Simulation summary

Ga3AlSb3N (Pmm2) by MACE-MPA-0 (machine-learned potential) => cell volume per atom 23.8 A^3/atom
MgInSc2Ni (Cmcm) by DFT (PBEsol) => cell volume per atom 19.3 A^3/atom
TaMoZn<sub>4</sub> (F-43m) by rMS-RPBEl => cell volume per atom 14.1 A^3/atom
Pd4Ge (P2/m) by DFT (PBEsol) => cell volume per atom 15.5 A^3/atom
SrAg2GaGe (Imm2) by PET-OMat-S (machine-learned potential) => cell volume per atom 22.5 A^3/atom
CsAcF4 (P4/mmm), +1% uniaxial strain along [001] by SevenNet-l3i5 (machine-learned potential) => cell volume per atom 21.6 A^3/atom
half-Heusler TiIrSb (F-43m), +2.4% uniaxial strain along [110] by AM05 => cell volume per atom 19.1 A^3/atom
LiCuS (Cmcm) by PET-OMat-S+D3(BJ) (machine-learned potential) => cell volume per atom 13.7 A^3/atom